First-principles data

InGaZnO4 in the amorphous state, O atom (bonded to 2 Ga and 1 Zn; 3.40 Å from the defect) at an O vacancy holding one H (charge -1; as H on metal; the missing O was bonded to 2 In, 1 Ga and 1 Zn; nearest metals Zn at 1.6 Å, Ga at 2.2 Å, In at 2.4 Å, Ga at 3.1 Å and In at 3.3 Å) by HSE06 on r²SCAN geometries (remark: such values missed their lab check; a learned potential made the glass; metals trap two of the electrons, and in HSE06 such forms are almost never as stable as charge +1) -> ¹⁷O quadrupole coupling constant (C_Q) 4.10 MHz
amorphous In-Ga-Zn-O (In:Ga:Zn = 2:1:2), O atom (bonded to 1 In and 2 Ga; 1.61 Å from the defect) at interstitial H (charge -1; as a hydroxyl; nearest metals Zn at 2.4 Å, Ga at 2.5 Å, Ga at 2.6 Å, In at 2.8 Å and Ga at 2.8 Å) by HSE06 on r²SCAN geometries (remark: such values missed their lab check; a learned potential made the glass; the structure isn't a minimum in HSE06; it may ionize in a larger cell; metals trap two of the electrons, and in HSE06 such forms are almost never as stable as charge +1; includes a lasting rearrangement of the glass) -> ¹⁷O quadrupole coupling constant (C_Q) -3.72 MHz
amorphous In-Ga-Zn-O (In:Ga:Zn = 5:1:3), O atom (bonded to 3 In; to 4 In without the defect; 2.39 Å from the defect) at an O vacancy holding one H (charge +1; as H on metal; the missing O was bonded to 3 In and 1 Zn; nearest metals In at 1.9 Å, In at 2.5 Å, In at 2.5 Å, Zn at 2.6 Å and In at 3.3 Å) by DFT (r2SCAN) (remark: such values missed their lab check; a learned potential made the glass; includes a lasting rearrangement of the glass) -> ¹⁷O quadrupole coupling constant (C_Q) 4.43 MHz, η (EFG) 0.79
amorphous In-Ga-Zn-O (In:Ga:Zn = 4:2:3), O atom (bonded to 1 In, 1 Ga and 1 Zn at 1.84 to 2.13 Å), defect-free, quenched sample 3 by DFT (r2SCAN) (remark: such values missed their lab check; a learned potential made the glass) -> ¹⁷O quadrupole coupling constant (C_Q) 4.41 MHz, η (EFG) 0.41
amorphous indium gallium oxide with an atomic In:Ga ratio of 3:1, O atom (bonded to 3 In; 3.46 Å from the defect) at an O vacancy (charge +2; the missing O was bonded to 3 In; nearest metals In at 2.3 Å, In at 2.4 Å, In at 2.5 Å, In at 2.8 Å and Ga at 3.7 Å) by HSE06 on r²SCAN geometries (remark: such values missed their lab check; a learned potential made the glass) -> ¹⁷O quadrupole coupling constant (C_Q) 5.03 MHz
amorphous In-Ga-Zn oxide (In:Ga:Zn = 4:1:1), O atom (bonded to 1 In and 3 Zn; 2.83 Å from the defect) at interstitial H (charge -1; as H on metal; nearest metals In at 1.8 Å, Zn at 2.1 Å, In at 2.6 Å, Zn at 2.8 Å and In at 3.0 Å) by LAK on r²SCAN geometries (remark: such values missed their lab check; a learned potential made the glass; usually not the lowest form at this charge) -> ¹⁷O quadrupole coupling constant (C_Q) -1.58 MHz
amorphous In-Ga-Zn-O (In:Ga:Zn = 3:1:1), O atom (bonded to 3 In and 1 Zn; 3.17 Å from the defect) at an O vacancy holding two H (charge 0; as two H on metals; the missing O was bonded to 1 In and 3 Zn; nearest metals Zn at 1.9 Å, Zn at 2.1 Å, In at 2.1 Å, Zn at 2.8 Å and Zn at 3.3 Å) by DFT (r2SCAN) (remark: such values missed their lab check; a learned potential made the glass) -> ¹⁷O quadrupole coupling constant (C_Q) 2.63 MHz, η (EFG) 0.87
Ga2O3 in the amorphous state, O atom (bonded to 3 Ga; 2.50 Å from the defect) (the higher in coupling of 2 such) at interstitial H (charge -1; as H on metal; nearest metals Ga at 1.5 Å, Ga at 1.9 Å, Ga at 2.9 Å, Ga at 3.2 Å and Ga at 3.3 Å) by LAK on r²SCAN geometries (remark: such values missed their lab check; a learned potential made the glass; usually not the lowest form at this charge) -> ¹⁷O quadrupole coupling constant (C_Q) 6.03 MHz
amorphous In-Ga-Zn-O (In:Ga:Zn = 1:1:4), O atom (bonded to 1 In and 3 Zn; 3.79 Å from the defect) at interstitial H (charge -1; as H on metal; nearest metals Ga at 1.5 Å, Ga at 2.3 Å, Zn at 2.5 Å, Zn at 3.0 Å and Ga at 3.1 Å) by DFT (r2SCAN) (remark: such values missed their lab check; a learned potential made the glass; usually not the lowest form at this charge) -> ¹⁷O quadrupole coupling constant (C_Q) 1.76 MHz, η (EFG) 0.58
amorphous indium gallium oxide with an atomic In:Ga ratio of 1:1, O atom (bonded to 1 In and 2 Ga; 2.78 Å from the defect) at an O vacancy (charge +2; the missing O was bonded to 1 In and 2 Ga; nearest metals Ga at 1.7 Å, Ga at 1.8 Å, In at 2.1 Å, Ga at 3.0 Å and Ga at 3.2 Å) by LAK on r²SCAN geometries (remark: such values missed their lab check; a learned potential made the glass) -> ¹⁷O quadrupole coupling constant (C_Q) 4.48 MHz
amorphous indium zinc oxide with an atomic In:Zn ratio of 1:1, O atom (bonded to 3 In and 1 Zn; 2.83 Å from the defect) at an O vacancy holding one H (charge +1; as H on metal; the missing O was bonded to 4 In; nearest metals In at 2.1 Å, In at 2.1 Å, In at 2.4 Å, In at 2.5 Å and In at 3.6 Å) by LAK on r²SCAN geometries (remark: such values missed their lab check; a learned potential made the glass) -> ¹⁷O quadrupole coupling constant (C_Q) 1.72 MHz
amorphous indium zinc oxide with an atomic In:Zn ratio of 2:1, O atom (bonded to 3 In and 1 Zn at 2.04 to 2.57 Å), defect-free, quenched sample 2 by LAK on r²SCAN geometries (remark: such values missed their lab check; a learned potential made the glass) -> ¹⁷O quadrupole coupling constant (C_Q) 1.74 MHz
amorphous In-Ga-Zn oxide (In:Ga:Zn = 1:2:1), O atom (bonded to 1 Ga and 3 Zn; 3.90 Å from the defect) at an O vacancy (charge +2; the missing O was bonded to 1 In and 2 Ga; nearest metals In at 1.8 Å, Ga at 2.1 Å, Ga at 2.9 Å, Zn at 3.2 Å and Ga at 3.3 Å) by LAK on r²SCAN geometries (remark: such values missed their lab check; a learned potential made the glass) -> ¹⁷O quadrupole coupling constant (C_Q) -3.88 MHz
amorphous gallium zinc oxide with an atomic Ga:Zn ratio of 1:5, O atom (bonded to 3 Zn at 1.89 to 1.92 Å), defect-free, quenched sample 1 by LAK on r²SCAN geometries (remark: such values missed their lab check; a learned potential made the glass) -> ¹⁷O quadrupole coupling constant (C_Q) 4.30 MHz
amorphous In-Zn oxide (In:Zn = 1:3), O atom (bonded to 1 In and 3 Zn; 3.86 Å from the defect) at interstitial H (charge +1; as a hydroxyl; nearest metals Zn at 2.5 Å, Zn at 2.5 Å, Zn at 2.5 Å, Zn at 2.6 Å and Zn at 2.7 Å) by HSE06 on r²SCAN geometries (remark: such values missed their lab check; a learned potential made the glass) -> ¹⁷O quadrupole coupling constant (C_Q) -1.60 MHz
amorphous In-Ga-Zn-O (In:Ga:Zn = 2:2:1), O atom (bonded to 2 In and 1 Ga; 2.76 Å from the defect) at interstitial H (charge -1; as H on metal; nearest metals In at 1.9 Å, In at 2.0 Å, In at 2.8 Å, In at 3.1 Å and In at 3.4 Å) by HSE06 on r²SCAN geometries (remark: such values missed their lab check; a learned potential made the glass; usually not the lowest form at this charge) -> ¹⁷O quadrupole coupling constant (C_Q) 5.54 MHz
amorphous In-Ga-Zn-O (In:Ga:Zn = 1:4:1), O atom (bonded to 2 Ga and 1 Zn at 1.79 to 1.95 Å), defect-free, quenched sample 2 by DFT (r2SCAN) (remark: such values missed their lab check; a learned potential made the glass) -> ¹⁷O quadrupole coupling constant (C_Q) 4.67 MHz, η (EFG) 0.58
amorphous In-Ga-Zn oxide (In:Ga:Zn = 2:1:1), O atom (bonded to 3 In; 3.04 Å from the defect) at interstitial H (charge -1; as H on metal; nearest metals Ga at 1.8 Å, In at 2.0 Å, Zn at 2.5 Å, In at 3.1 Å and Ga at 3.2 Å) by HSE06 on r²SCAN geometries (remark: such values missed their lab check; a learned potential made the glass; usually not the lowest form at this charge) -> ¹⁷O quadrupole coupling constant (C_Q) 5.60 MHz
amorphous In-Ga-Zn-O (In:Ga:Zn = 1:1:2), O atom (bonded to 1 In and 2 Zn; 3.50 Å from the defect) at interstitial H (charge -1; as H on metal; nearest metals Zn at 1.7 Å, In at 2.0 Å, Zn at 2.5 Å, Ga at 3.1 Å and Zn at 3.1 Å) by DFT (r2SCAN) (remark: such values missed their lab check; a learned potential made the glass; usually not the lowest form at this charge) -> ¹⁷O quadrupole coupling constant (C_Q) 4.44 MHz, η (EFG) 0.19
amorphous In-Ga oxide (In:Ga = 2:1), O atom (bonded to 2 In and 2 Ga; 3.76 Å from the defect) at interstitial H (charge -1; as H on metal; nearest metals In at 1.8 Å, In at 2.2 Å, Ga at 2.3 Å, In at 2.6 Å and Ga at 3.5 Å) by DFT (r2SCAN) (remark: such values missed their lab check; a learned potential made the glass; usually not the lowest form at this charge; the sign means little, as η is near 1) -> ¹⁷O quadrupole coupling constant (C_Q) 3.24 MHz, η (EFG) 0.90
In2O3 in the amorphous state, O atom (bonded to 4 In; 3.91 Å from the defect) at an O vacancy (charge 0; the missing O was bonded to 4 In; nearest metals In at 1.6 Å, In at 2.1 Å, In at 2.1 Å and In at 2.7 Å) by HSE06 on r²SCAN geometries (remark: such values missed their lab check; a learned potential made the glass; it may ionize in a larger cell; the sign means little, as η is near 1) -> ¹⁷O quadrupole coupling constant (C_Q) -2.11 MHz
amorphous indium zinc oxide with an atomic In:Zn ratio of 5:1, O atom (bonded to 3 In and 1 Zn; 3.58 Å from the defect) at interstitial H (charge -1; as a hydroxyl; nearest metals In at 2.4 Å, In at 2.7 Å, In at 2.7 Å, In at 2.7 Å and In at 2.8 Å) by DFT (r2SCAN) (remark: such values missed their lab check; a learned potential made the glass; it may ionize in a larger cell; metals trap two of the electrons, and in HSE06 such forms are almost never as stable as charge +1) -> ¹⁷O quadrupole coupling constant (C_Q) -2.67 MHz, η (EFG) 0.79
amorphous gallium zinc oxide with an atomic Ga:Zn ratio of 5:1, O atom (bonded to 3 Ga and 1 Zn; to 2 Ga and 1 Zn without the defect; 2.32 Å from the defect) at interstitial H (charge +1; as a hydroxyl; nearest metals Ga at 2.3 Å, Ga at 2.4 Å, Ga at 2.5 Å, Ga at 2.5 Å and Ga at 3.1 Å) by HSE06 on r²SCAN geometries (remark: such values missed their lab check; a learned potential made the glass; the sign means little, as η is near 1) -> ¹⁷O quadrupole coupling constant (C_Q) -2.35 MHz
amorphous In-Zn oxide (In:Zn = 1:5), O atom (bonded to 4 Zn; 2.97 Å from the defect) at an O vacancy holding one H (charge -1; as H on metal; the missing O was bonded to 4 Zn; nearest metals Zn at 1.8 Å, Zn at 1.9 Å, Zn at 2.4 Å, Zn at 2.6 Å and Zn at 3.2 Å) by LAK on r²SCAN geometries (remark: such values missed their lab check; a learned potential made the glass; it may ionize in a larger cell; metals trap two of the electrons, and in HSE06 such forms are almost never as stable as charge +1; the sign means little, as η is near 1) -> ¹⁷O quadrupole coupling constant (C_Q) 2.09 MHz
amorphous In-Ga-Zn oxide (In:Ga:Zn = 5:1:6), O atom (bonded to 2 In and 1 Zn; 3.83 Å from the defect) at interstitial H (charge +1; as a hydroxyl; nearest metals Zn at 2.3 Å, In at 2.4 Å, In at 2.5 Å, Zn at 2.6 Å and In at 3.0 Å) by HSE06 on r²SCAN geometries (remark: such values missed their lab check; a learned potential made the glass) -> ¹⁷O quadrupole coupling constant (C_Q) 5.28 MHz
amorphous In-Ga-Zn oxide (In:Ga:Zn = 3:1:2), O atom (bonded to 2 In and 1 Zn at 1.90 to 2.06 Å), defect-free, quenched sample 3 by DFT (r2SCAN) (remark: such values missed their lab check; a learned potential made the glass) -> ¹⁷O quadrupole coupling constant (C_Q) 5.88 MHz, η (EFG) 0.26
amorphous gallium zinc oxide with an atomic Ga:Zn ratio of 1:1, O atom (bonded to 2 Ga and 1 Zn; 3.59 Å from the defect) at interstitial H (charge +1; as a hydroxyl; nearest metals Ga at 2.3 Å, Zn at 2.3 Å, Ga at 2.4 Å, Ga at 2.6 Å and Zn at 2.8 Å) by LAK on r²SCAN geometries (remark: such values missed their lab check; a learned potential made the glass) -> ¹⁷O quadrupole coupling constant (C_Q) 5.46 MHz
amorphous In-Zn oxide (In:Zn = 1:2), O atom (bonded to 2 In and 2 Zn; to 1 In and 3 Zn without the defect; 2.27 Å from the defect) at an O vacancy (charge +2; the missing O was bonded to 4 In; nearest metals In at 2.1 Å, In at 2.2 Å, In at 2.4 Å, In at 2.8 Å and Zn at 3.0 Å) by DFT (r2SCAN) (remark: such values missed their lab check; a learned potential made the glass; includes a lasting rearrangement of the glass) -> ¹⁷O quadrupole coupling constant (C_Q) 3.04 MHz, η (EFG) 0.23